Task: estimate the ωB97X-D3(BJ) result for the gas-phase abstraction Ru(C2H5)Cp(CO)2 + Cl → Ru(CH3CH)Cp(CO)2 + HCl.
Answer: Hirshfeld charge on the Ru in the first product 0.33 e, Cl-H distance (new bond in the second product) 1.28 Å, Cl-H Mayer bond order (new bond in the second product) 0.99 and Hirshfeld charge on the Cl in the second product -0.13 e